At the r2SCAN molecular dynamics level, a recoiling N atom in Si2N2O (sinoite structure, axes c < b < a, bonded to 3 Si, 200-atom cell at 0 K, kicked about 3° off [001], 63° from pointing at a bonded neighbour, on a line that passes 0.2 Å from the N atom 4.8 Å ahead, one trajectory after a recoil of 61.6 eV) shows a closest approach between any oxygen atom and any silicon atom in the cell of 1.43 Å and a closest approach between any two silicon atoms in the cell of 2.04 Å. According to HSE06 + transition-state theory with a kT/h prefactor, a Si dangling bond (three O back bonds) near the SiO$_{2}$/Si(001) interface (model 2) (2.6 Å into the amorphous SiO2 from interface 1, total charge +1, reaction: Si-H → bare Si + H on a nearby anion) (remark: one path at one site in one model; the products have a lower arrangement; this method missed its lab check) has a log10 of the ZPE-corrected reverse rate constant in s⁻¹ at 125 °C of 5.9 and a log10 of the ZPE-corrected reverse rate constant in s⁻¹ at 400 °C of 9.0. At the r²SCAN level, β-Ga2O3 (C2/m) with Mn on 4.17% of the Ga sites (1.6×10²¹ cm⁻³) (periodic array of neutral dopants, site beside 6 O, at the undoped r2SCAN lattice, site symmetry m, no spin-orbit coupling) (remark: not checked against measurements; another form is close in energy, and other methods may prefer it) shows a calculated average energy of the lowest majority-spin Mn d gap state above the VB edge of 1.81 eV, a calculated bottom of the lowest majority-spin Mn d level in the gap (above the valence band edge) of 1.74 eV, a calculated top of the lowest Mn d in-gap level, majority spin, above the VBM of 1.88 eV, an occupation of the lowest Mn d gap level in the majority-spin channel of 100 % and a share on Mn of the lowest majority-spin Mn d level in the gap of 60 %. At the r2SCAN ΔSCF on r2SCAN+rVV10 geometries level, a C atom (bonded to O and 2 C, and to O of the surface) of intact adsorbed acetylacetone (enol) on bare (111) slab of bixbyite-phase In$_{2}$O$_{3}$ (coverage 0.56 per nm²) (remark: not checked against measurements; at best metastable, as a reacted form is lower) shows a C 1s BE relative to C coordinated to O and 2 C in acetylacetone vapor (1.31, 1.38 and 1.49 Å from the adjacent heavy atoms) of -0.04 eV, an initial-state part of the C 1s shift (relative to C bonded to O and 2 C in gaseous Hacac, 1.31, 1.38 and 1.49 Å from its heavy neighbours) of 1.06 eV and a final-state (screening) part of the C 1s shift (relative to C bonded to O and 2 C in gaseous Hacac, 1.31, 1.38 and 1.49 Å from its heavy neighbours) of -1.10 eV. At the r²SCAN level, an O atom (bonded to 1 Ga and 3 Zn; 3.63 Å from the defect) at interstitial H (charge +1; as a hydroxyl; nearest metals Ga at 2.3 Å, Ga at 2.3 Å, Zn at 2.4 Å, Ga at 2.7 Å and Zn at 3.0 Å) in non-crystalline Ga-Zn oxide of metal composition Ga:Zn = 1:1 (remark: not checked against measurements; a learned potential made the glass; includes a lasting rearrangement of the glass; without the cell's charged background, about 0.2 eV higher per unit of positive charge; with the core hole its sign may differ) shows an O 1s binding energy shift in the initial-state approximation, relative to the O mean in the pristine film of 0.38 eV and a change in the atom's initial-state O 1s binding energy on introducing the defect of 0.13 eV. At the HSE level, O interstitial near the amorphous SiO$_{2}$/amorphous InGaZnO$_{4}$ interface (5.1 Å into the amorphous InGaZnO4 from interface 1, bonded to 1 O at charge +2, bonded to 1 Ga + 1 In + 1 Zn at charge 0) (remark: one site in one model; shallow levels aren't counted; includes a wider rearrangement of the stack; the defect moves or rebonds away from this site; its depth differs with its charge) shows a thermodynamically stable charge state with E$_{F}$ at the valence band maximum of amorphous InGaZnO$_{4}$ of 2 e and a most stable charge state when E$_{F}$ lies at the CBM of a-InGaZnO$_{4}$ of 0.00 e. According to HSE06+rVV10 on r2SCAN+rVV10 geometries, a single Hf atom adsorbed on a free-standing 1H-MoS$_{2}$ monolayer containing one substitutional Re at one Mo site (remark: not checked against measurements) has a penetration barrier through the sheet from the landing site of 1.15 eV. At the r2SCAN+rVV10 level, polar Pca2₁ Hf$_{0.5}$Zr$_{0.5}$O$_{2}$ containing Ga on 12.5% of cation sites together with compensating O-site vacancies on 3.12% of O sites (clamped to the polar phase's (111) plane at -2% biaxial strain, in its own lowest orientation, one quasi-random Hf14Zr14Ga4O62 cell) (remark: not checked against measurements; the best-oriented polar phase is strongly distorted) shows a shortest pseudocubic lattice parameter of 4.998 Å, an intermediate pseudocubic lattice parameter of 5.042 Å and a maximum pseudocubic lattice parameter of 5.214 Å. At the r2SCAN with semicore states level, an O atom (bonded to 2 Ga and 1 Zn at 1.82 to 1.94 Å) (the lower in coupling of 2 such) in non-crystalline Ga-Zn oxide of metal composition Ga:Zn = 2:1 (defect-free, quenched sample 3) (remark: such values missed their lab check; a learned potential made the glass) shows an electric quadrupole coupling constant C_Q of the O-17 nucleus of 3.88 MHz. According to harmonic transition-state theory on optB88-vdW//rev-vdW-DF2, the reaction Cu(Me-amd)* + H* → Cu* + HMe-amd* on Al-terminated θ-CuAl2(001) precovered with 16.4 H per nm² (1.46 nm² cell, HMe-amd: N,N'-dimethylacetamidine, Me-amd: N,N'-dimethylacetamidinate) (remark: the same calculation in rev-vdW-DF2 missed its lab check on clean surfaces' barriers; the surface itself rearranges; the layer rearranges into a higher form than its reference, and a lower one may exist; an adsorbed state may be short-lived; it may split as it lands; the barrier may be too high, as the path starts above the reactants' lowest state; the search may have missed a lower arrangement of the layer; may include a further rebuilding of the surface; a lower path, on which other bonds change too, may exist; the barrier may be too low, as DFT didn't follow the whole path; DFT didn't follow the whole path; may be too fast, as any rise to the separated fragments isn't counted) has a log10 of the forward rate constant in s⁻¹ at 200 °C, per site at unit coverages of -14.3, a log10 of the forward rate constant in s⁻¹ at 300 °C, per site at unit coverages of -9.4 and a log10 of the forward rate constant in s⁻¹ at 400 °C, per site at unit coverages of -6.0. At the r2SCAN+rVV10//rev-vdW-DF2 level, Hf(NH$_{3}$)I(ads) → Hf(NH$_{3}$)(ads) + I(ads) on HfN(100) with mixed Hf/N termination (remark: this method puts whole depositions too far uphill) shows an energy change of the surface reaction, each species adsorbed on its own of 0.50 eV. At the HSE06 on r2SCAN geometries level, an O atom (neighbours Ga at 1.87 Å (which has 4 O), Zn at 1.89 Å (3 O), Zn at 1.99 Å (4 O), Zn at 2.37 Å (4 O); 2.66 Å from the defect) at an O vacancy (charge +2; the missing O was bonded to 1 Ga and 2 Zn; nearest metals Zn at 2.2 Å, Zn at 2.3 Å, Ga at 2.7 Å, Ga at 3.1 Å and Zn at 3.3 Å) in amorphous Ga-Zn oxide (Ga:Zn = 1:5) (remark: such values missed their lab check; a learned potential made the glass; includes a lasting rearrangement of the glass) shows an electric quadrupole coupling constant C_Q of the O-17 nucleus of 3.77 MHz and a η$_{Q}$ of 0.44. According to TASK, an O vacancy near the interface of SiO2 on the polar faces of 4H-SiC (model 3) (2.7 Å into the amorphous SiO2 from interface 1, the Si face, (0001), of 4H-SiC against SiO2, at a site bonded to 2 Si) (remark: one site in one model; the same calculation in HSE06 missed its lab check) has an effective correlation energy U_eff at charge state +1 of -1.17 eV. According to r2SCAN+rVV10, a C atom (in C5HF6O2; bonded to H and 2 C) of reacted hexafluoroacetylacetone (enol) (split into C5HF6O2 (on Y) and H (on O)) on bare (111) slab of bixbyite-phase Y$_{2}$O$_{3}$ (coverage 0.52 per nm²) (remark: other products may be lower) has a C-H bond distance of 1.08 Å, a minimum C–C bond length of 1.39 Å, a longest C–C bond of 1.40 Å and a z coordinate relative to the highest non-hydrogen atom of the slab without adsorbate of 2.3 Å. According to G0W0@ωB97X-D3(BJ)//ωB97X-D3(BJ), gaseous Ni(MeCp)(OH) (name: hydroxo(methylcyclopentadienyl)nickel) (remark: not checked against measurements) has a vertical ionization energy from occupied level 7 (counted from the HOMO, degenerate levels as one) of 10.4 eV, a vertical ionization energy from occupied level 8 (counted from the HOMO, degenerate levels as one) of 10.5 eV, a vertical ionization energy from occupied level 9 (counted from the HOMO, degenerate levels as one) of 10.8 eV, a vertical ionization energy from occupied level 10 (counted from the HOMO, degenerate levels as one) of 11.1 eV, a vertical ionization energy from occupied level 11 (counted from the HOMO, degenerate levels as one) of 12.7 eV and a vertical ionization energy from occupied level 12 (counted from the HOMO, degenerate levels as one) of 12.8 eV. According to transition-state theory on PBEsol with r2SCAN+rVV10's prefactor, isolated W(ads) at step B (triangular microfacet) of Mg(0001) (remark: the same calculation in r2SCAN+rVV10 missed its lab check on barriers; the adatom is metastable, as it's lower once it enters or rearranges the surface; functionals disagree on its spin) has a rate constant k(25 °C) per path for descent of the step by hopping of 10 s⁻¹, a rate constant k(100 °C) per path for descent of the step by hopping of 1800 s⁻¹, a rate constant k(250 °C) per path for descent of the step by hopping of 620000 s⁻¹ and a rate constant k(400 °C) per path for descent of the step by hopping of 1.6e+07 s⁻¹. At the HSE level, a Ni$_{Zr}$ center in t-ZrO$_{2}$ (with the pure elements as reservoirs) (remark: a hybrid suits this metal reservoir poorly; not checked against measurements) shows an E$_{f}$(q = +1, E$_{F}$ = E$_{VBM}$) of 8.40 eV. At the RPBE ΔSCF on r2SCAN+rVV10 geometries level, a C atom (in C2H5; bonded to 3 H and C; one of 2 alike) of the adsorbed product of the step ZnEt* → Zn* + Et* (earlier: ZnEt2 dissociates at its bond to Et) on bare Al(111) slab (coverage 0.91 per nm²) (remark: its lab check passed, but had no case like this; the product may have lower forms) shows a BE(C 1s) relative to the Fermi edge with single-line experimental calibration of 284.52 eV. At the RPBE-D3//r2SCAN+rVV10 level, adsorbed XeF$_{2}$ on Si(111):Cl with every surface Si site bearing one Cl (coverage 0.87 per nm², intact) (remark: not checked against measurements; at best metastable, as a reacted form is lower in r2SCAN+rVV10) shows an adsorption energy, negative when adsorption is favourable of -0.16 eV. According to rev-vdW-DF2 in Quantum ESPRESSO on VASP's geometries, a parallel bilayer of CdI$_{2}$-type PbCl$_{2}$ in AbC AbC stacking (sites lettered from the bottom, anions in capitals) (remark: not checked against measurements) has an electrostatic potential difference (vacuum above minus vacuum below) of 0.0 mV. According to rev-vdW-DF2, CHOH on acac-precovered Ru(10$\bar{1}$5) (1.8 acac/nm²) (1.69 nm² cell, acac: acetylacetonate) (remark: this method missed its lab check on clean surfaces) has a formation energy referenced to gas-phase CH$_{4}$, H$_{2}$O and H$_{2}$ of 0.80 eV. According to r2SCAN+rVV10//rev-vdW-DF2, Al(Me-amd)(C2H5)2 adsorbed on Al/Ir-terminated IrAl(110) (Me-amd: N,N'-dimethylacetamidinate) (remark: the same calculation in rev-vdW-DF2 missed its lab check on binding energies) has a Gibbs free energy change on adsorption (harmonic) at 300 °C and 10 Pa of -0.32 eV and a Gibbs free energy change on adsorption (harmonic) at 400 °C and 10 Pa of 0.04 eV. At the HSE06 on r2SCAN geometries level, an In atom (bonded to 3 O and 1 H; to 4 O without the defect; 1.82 Å from the defect) at an O vacancy holding one H (charge +1; as H on metal; the missing O was bonded to 2 In and 1 Ga; nearest metals Ga at 1.9 Å, In at 1.9 Å, In at 2.5 Å, Ga at 2.9 Å and Zn at 3.0 Å) in amorphous In-Ga-Zn oxide (In:Ga:Zn = 2:3:1) (remark: such values missed their lab check, which had only other elements; a learned potential made the glass; the sign means little, as η is near 1) shows a C_Q (e²qQ/h) of ¹¹⁵In of -315 MHz. According to DLPNO-CCSD(T)/CBS//B3LYP-D4 plus ωB97M-V/SMD solvation, the aqueous cleavage of the Si-Si bond of SiH(SiH3)(OH)-SiH3 (a cluster model of silicon) by F⁻ with NH4⁺ (3 further explicit waters, etchant at 1 mol/L, its parts already together, associative path) (remark: this method missed its lab check; the change with temperature is unreliable) has a base-10 logarithm of the per-bond Eyring rate in s⁻¹ at 80 °C and a pre-associated etchant concentration of 1 mol L⁻¹ of 1.0.